{"formula": "regular Al–O bond near the interface between amorphous InGaZnO4 and amorphous Al2O3 on top of it", "case": "0.1 Å into the amorphous InGaZnO4 from interface 1, total charge 0, reaction: Al-O + H2 → Al-H + H-O", "xc": "r2SCAN", "remark": "one path at one site in one model; the bonds that change differ from those named; a doubtful saddle; no saddle lies above both ends; not checked against measurements", "apparent activation energy relative to the separated neutral site and gas-phase H2 [eV]": 2.16}